| formula | symmetry | case | lab value | functional | remark | result |
|---|---|---|---|---|---|---|
| InGaSSe | R3m | point defect V_S (q = 0), 28-atom supercell, referenced to the pure elements | - | PBE+D3(BJ) | - | energy of formation 3.37 eV |
| NaBiSe2 | Fd-3m | - | - | PBE0 | - | calculated energy band gap 2.67 eV |
| Y2AlGaO6 | R-3 | - | - | BLYP | - | heat of formation -3.19 eV/atom |
| PtSSe | P2_1/m | - | - | r2SCAN+D3(BJ) | - | cell length a 5.215 Å; cell length b 3.636 Å; lattice parameter c 6.299 Å; ρ_calc 8.511 g/cm^3; mean nearest-neighbor separation 2.425 Å; conventional unit cell angle β 90.27 degrees |
| wurtzite InSb | P63mc | (10-10) surface, 8.1 Å film | InSb (F-43m): ionisation energy = 4.77 eV | LAK | - | IP 4.74 eV |
| (010) HfVSi4 surface | Amm2 | d_slab = 5.4 Å | - | r2SCAN meta-GGA | - | WF 4.63 eV |
| YCuZnP2 | P3m1 | Sr substituting for Y, 1 in 6 | - | DFT-LDA | - | calculated energy of the lowest unoccupied state relative to the highest occupied state 0.000 eV |
| AgFeMo2O8 | P2 | point defect Cu_i (q = 0), 24-atom simulation cell | - | HSE06 hybrid DFT | not the ground state; doubtful | calculated largest spacing between adjacent energy levels near the Fermi level 0.930 eV |
| (100) TiMoGeSi3 surface | C2 | d_slab = 6.2 Å | - | PET-OMat-S (machine-learned potential) | - | E_surf 1.77 J/m² |
| BaSrTiSnO6 | Pmmm | - | - | BLYP | doubtful: it includes the strain energy of another functional's geometry | formation energy referenced to the P4/mmm phases of Ba2TiSnO6 and Sr2TiSnO6 3.645 meV atom⁻¹ |
| ordered Ge0.5Si0.5O2 | Cmmm | point defect Bi_Ge, 1/4 substitution | - | DFT (PBEsol) | - | substitution energy E_sub 5.28 eV |
| CdZn2S3 | I-4m2 | (100) surface, 3.9 Å film | - | DFT (PBE) | - | E_surf 0.30 J/m² |